{"compound": "Mg6PtIn2", "space_group": "P-62m", "method": "r2SCAN meta-GGA", "mean Bader basin volume V_Bader of Mg [Å3]": 7.8, "mean Bader basin volume V_Bader of Pt [Å3]": 48.5, "mean Bader basin volume V_Bader of In [Å3]": 47.5}
{"compound": "BaOs4Sb12 skutterudite", "method": "r2SCAN meta-GGA", "mean Bader basin volume V_Bader of Ba [Å3]": 25.2, "mean Bader basin volume V_Bader of Os [Å3]": 22.0, "mean Bader basin volume V_Bader of Sb [Å3]": 25.2}
{"compound": "tetragonal TaV2Sn", "space_group": "P4/mmm", "method": "r2SCAN meta-GGA", "mean Bader basin volume V_Bader of Ta [Å3]": 18.8, "mean Bader basin volume V_Bader of V [Å3]": 12.6, "mean Bader basin volume V_Bader of Sn [Å3]": 21.7}
{"compound": "ScZr3Sn", "space_group": "P-1", "method": "r2SCAN meta-GGA", "mean Bader basin volume V_Bader of Sc [Å3]": 14.2, "mean Bader basin volume V_Bader of Zr [Å3]": 23.0, "mean Bader basin volume V_Bader of Sn [Å3]": 31.4}
{"compound": "Lu2TiO5", "space_group": "Pnma", "method": "r2SCAN meta-GGA", "mean Bader basin volume V_Bader of Lu [Å3]": 11.9, "mean Bader basin volume V_Bader of Ti [Å3]": 7.0, "mean Bader basin volume V_Bader of O [Å3]": 13.5}
{"compound": "orthorhombic Ni5PdAl6", "space_group": "Cmmm", "method": "r2SCAN meta-GGA", "mean Bader basin volume V_Bader of Ni [Å3]": 17.6, "mean Bader basin volume V_Bader of Pd [Å3]": 22.0, "mean Bader basin volume V_Bader of Al [Å3]": 6.0}
{"compound": "tetragonal Sc2HfGa", "space_group": "P4/mmm", "method": "r2SCAN meta-GGA", "mean Bader basin volume V_Bader of Sc [Å3]": 13.1, "mean Bader basin volume V_Bader of Hf [Å3]": 31.2, "mean Bader basin volume V_Bader of Ga [Å3]": 26.6}
{"compound": "monoclinic RaTeSe2", "space_group": "Pm", "method": "r²SCAN+rVV10", "mean Bader basin volume V_Bader of Ra [Å3]": 31.6, "mean Bader basin volume V_Bader of Te [Å3]": 34.0, "mean Bader basin volume V_Bader of Se [Å3]": 33.0}
{"compound": "rhombohedral PbAc2Br2", "space_group": "R-3m", "method": "r²SCAN+rVV10", "mean Bader basin volume V_Bader of Pb [Å3]": 49.8, "mean Bader basin volume V_Bader of Ac [Å3]": 29.3, "mean Bader basin volume V_Bader of Br [Å3]": 43.1}
{"compound": "tetragonal Ti8PdCu3", "space_group": "P4/mmm", "method": "r2SCAN meta-GGA", "mean Bader basin volume V_Bader of Ti [Å3]": 13.1, "mean Bader basin volume V_Bader of Pd [Å3]": 20.8, "mean Bader basin volume V_Bader of Cu [Å3]": 18.1}
{"compound": "YRh2Sn", "space_group": "I4/mmm", "method": "r2SCAN meta-GGA", "mean Bader basin volume V_Bader of Y [Å3]": 13.2, "mean Bader basin volume V_Bader of Rh [Å3]": 20.0, "mean Bader basin volume V_Bader of Sn [Å3]": 18.8}
{"compound": "monoclinic Y3Sc7", "space_group": "C2/m", "method": "r2SCAN meta-GGA", "mean Bader basin volume V_Bader of Y [Å3]": 25.8, "mean Bader basin volume V_Bader of Sc [Å3]": 28.4}
{"compound": "AlSiP", "space_group": "P3m1", "method": "r2SCAN meta-GGA", "mean Bader basin volume V_Bader of Al [Å3]": 6.6, "mean Bader basin volume V_Bader of Si [Å3]": 21.4, "mean Bader basin volume V_Bader of P [Å3]": 33.6}
{"compound": "Pu2Rh3Si", "space_group": "R-3m", "method": "r2SCAN meta-GGA", "mean Bader basin volume V_Bader of Pu [Å3]": 18.5, "mean Bader basin volume V_Bader of Rh [Å3]": 17.6, "mean Bader basin volume V_Bader of Si [Å3]": 13.2}
{"compound": "TiSnS3", "space_group": "Pnma", "method": "r²SCAN+rVV10", "mean Bader basin volume V_Bader of Ti [Å3]": 8.9, "mean Bader basin volume V_Bader of Sn [Å3]": 22.4, "mean Bader basin volume V_Bader of S [Å3]": 25.3}
{"compound": "Mg6MnVO8", "space_group": "P4/mmm", "method": "r²SCAN+U", "mean Bader basin volume V_Bader of Mg [Å3]": 4.5, "mean Bader basin volume V_Bader of Mn [Å3]": 8.9, "mean Bader basin volume V_Bader of V [Å3]": 9.3, "mean Bader basin volume V_Bader of O [Å3]": 13.6}